Computed values

Q: What does GGA-PBEsol give for ZnCdTe2 (P4/mmm)?
A: The mean atomic volume is 25 Å³/atom.